Computed values

[HSE06 (relaxed in HSE06)] vacant O site in low-density amorphous InGaZnO4 (mass density 5.24 g/cm³), N = 168 atoms, sample 7 (remark: a learned potential made the glass; not checked against measurements; the RPA puts such levels lower in energy): EC − ε(+2/0) with each charge state at its lowest-energy site = 0.21 eV
[ωB97M-V//ωB97X-D3(BJ)] reactant complex of the gas-phase reaction Al(CH3CH(CH3)O)(CH3)2 + Si(NH2)(OSiH3)3 → Al(NHSi(OSiH3)3)(CH3CH(CH3)O)(CH3) + CH4, singlet; second reactant: a molecular model of an amino group on oxide; surface modeled: silicon oxynitride (remark: not checked against measurements): 298 K enthalpy referenced to the isolated reactants = -113.6 kJ mol⁻¹
[HSE06] GaN, Au_{Ga} center, spin state with total moment 3 μB for defect charge +1 and 2 μB for defect charge 0 (remark: such values missed their lab check): free-to-bound emission linewidth at 0 K (electron capture in charge state +1) = 0.31 eV
[rev-vdW-DF2] reaction Mo((CH3)3CN)2N* → Mo((CH3)3CN)2* + N* on Mo/N-terminated β-Mo2N(001) (remark: the program warned about an electronic state): d(Mo–N) at the transition state for the bond being cleaved = 3.31 Å, transition-state imaginary-mode wavenumber with immobile slab atoms, sign dropped = 86 cm^-1, net Bader charge of the adsorbate at the transition state = -1.63 e, zero-point vibrational energy correction to the forward reaction barrier = -0.03 eV